DFT results

Calculations on a Sb-on-Si substitution in Gd$_2$Si$_2$O$_7$ (gadolinium disilicate) in C2/m, no. 12 (1 in 6) with HSE06 (remark: doubtful: it includes the strain energy of another functional's geometry) yield a substitution energy E$_{sub}$ of 7.0 eV.
Calculations on a neutral La-on-Ba antisite (site 2 of 2) in Ba3LaSn2O9 in P-3m1 (30-atom cell, from the pure elements) with optB88-vdW (remark: doubtful: it includes the strain energy of another functional's geometry) yield an E$_f$ of -1.9 eV.
Calculations on a Br-on-O substitution (next to 3 V) in CaV$_2$O$_5$ in P2$_1$/m, no. 11 (1 in 20) with DSH yield a theoretical widest gap in the density of states around E$_F$ of 3.054 eV, a theoretical HOMO-LUMO gap of 3.054 eV, a total spin moment m$_s$ of the cell of 1 μB and a largest on-site spin moment of 1.509 μB.
With r²SCAN+rVV10, we obtain for a W-on-Nb substitution (site 1 of 2) in NbSe$_2$ (niobium(IV) selenide) in P6$_3$/mmc, no. 194 (25% W) a density of electronic states g(E) within roughly 0.4 eV on either side of the Fermi level of 0.554 states/eV per atom.
Calculations on a neutral vacancy on the Te sublattice (site 7 of 7) in TiMo$_3$STe$_7$ in Pm, no. 6 (24-atom cell, from the pure elements) with r²SCAN+rVV10 yield an E$_f$ of 3.0 eV.
Calculations on a neutral native Cs interstitial in CsYCdBr$_6$ in P312, no. 149 (27-atom cell) with optPBE-vdW yield a theoretical widest gap in the density of states around E$_F$ of 2.622 eV and a theoretical HOMO-LUMO gap of 0.168 eV.
Calculations on MnZrS3 in P21/m with r2SCAN yield a total magnetic moment per atom of 1.0 Bohr magnetons per atom.
With PET-OMAD-S (machine-learned potential), we obtain for Nb$_3$W$_2$Mo$_2$ in R$\bar{3}$m, no. 166 a lowest zone-center optical phonon frequency (negative if imaginary) of 123.0 cm⁻¹.
Calculations on Y$_3$AsSb$_2$ in Fmmm, no. 69 with r2SCAN yield a length of lattice vector a of 6.090 angstrom, a unit-cell edge length b of 6.092 angstrom, a lattice parameter c of 18.23 angstrom, a theoretical density of 5.747 g/cm^3, an average nearest-neighbor distance of 2.976 angstrom and a mean separation ⟨d⟩ between arsenic and its 6 closest neighbors of 2.999 angstrom.
Calculations on a neutral O vacancy (site 3 of 4) in Ba2YB2O6Cl in P21/m (48-atom cell) with r2SCAN yield a theoretical widest gap in the density of states around E$_F$ of 2.325 eV and a theoretical HOMO-LUMO gap of 2.307 eV.
With HSE06, we obtain for the (11$\bar{2}$0) Rh$_2$CoAl surface in P3m1, no. 156 (6.7 Å film) a total magnetic moment per atom of 0.7 Bohr magnetons per atom.
Calculations on a (001)-cut slab of Ni$_3$GeSi$_2$ (about 8 Å thick ({101} on the underlying tetragonal axes), with Pd for the outermost Ni) with r2SCAN yield a density of electronic states g(E) within roughly 0.2 eV on either side of the Fermi level of 0.421 states/eV per atom.
Calculations on the (010) facet of NdO$_2$ (neodymium dioxide) in C2/m, no. 12 (8.0 Å film) with r2SCAN yield a surface energy γ of 1.0 J m⁻².
Calculations on a (001)-cut slab of ScIrAl$_2$ (about 14 Å thick (on the ordered crystal's own axes), with Ga for the outermost Al) with HSE06 yield an E$_{vac}$ − E$_F$ of 4.2 eV.
With r2SCAN, we obtain for a Hf-on-La substitution in SrLa$_2$O$_4$ in Fd$\bar{3}$m, no. 227 (1 in 8) a total spin moment m$_s$ of the cell of 1 μB and a largest on-site spin moment of 0.034 μB.
With PBEsol, we obtain for Al substituting for Zn (3-fold site) in Y2Zn5Si in P21/m (1 in 20) a substitution energy E$_{sub}$ of -0.2 eV.
Calculations on a 2D sheet of SbSeCl in R$\bar{3}$m, no. 166 (3 layers) with HSE12+SOC yield a theoretical energy band gap of 1.6 eV.
Calculations on a neutral Ir vacancy in Y2IrPdC in P4/mmm (40-atom cell, from the pure elements) with r2SCAN yield an E$_f$ of 3.7 eV.
With MACE-MPA-0 (machine-learned potential), we obtain for a Si-on-Ge substitution in HfTaGe in I4/mmm, no. 139 (1 in 10) a substitution energy E$_{sub}$ of -0.3 eV.
With HSE06, we obtain for the (010) CuMnBiSe$_3$ surface in P2$_1$/m, no. 11 (5.9 Å film) (remark: not the ground state) a total magnetic moment per atom of 0.6 Bohr magnetons per atom.
Calculations on a neutral Sb vacancy (next to 3 Al and 1 Ga) in Ga2AlSb3 in P63mc (36-atom cell) with r2SCAN yield a mean outward relaxation of the nearest neighbours around the defect of -0.317 angstrom and a largest host-atom relaxation distance of 0.426 angstrom.
Calculations on Li$_3$CeSb$_2$ in P$\bar{3}$m1, no. 164 with HSE06 yield a total magnetic moment per atom of 0.2 Bohr magnetons per atom.
Calculations on a sheet of ZrSe2Cl2 in C2/m (1 layer) with r²SCAN+D3(BJ) yield an electron affinity χ of 4.4 eV.
With LDA, we obtain for a Bi-on-Ge substitution (site 1 of 3) in ZrTiNi$_2$Ge$_4$ in P4mm, no. 99 (1 in 16) a density of electronic states g(E) within roughly 0.4 eV on either side of the Fermi level of 0.688 states/eV per atom.